When a surface Ru atom (bonded to 6 Al and 4 Ru, and to Cl of the adsorbate; 0.2 Å above the adsorbate-free surface's top heavy atom; one of 3 alike) beside intact adsorbed SnCl4 on bare RuAl(110) (coverage 1.00 per nm²) is calculated with r2SCAN ΔSCF on r2SCAN+rVV10 geometries (remark: its lab check passed, but had no case like this; partly dissociated, with a bond stretched by over 18%; at best metastable, as a reacted form is lower), the Ru 3d5/2 binding energy shift relative to the substrate peak is 0.17 eV, the initial-state term of ΔE_B(Ru 3d5/2) relative to the substrate line is 0.30 eV and the final-state component of the Ru 3d5/2 CLS (referenced to the substrate line) is -0.13 eV.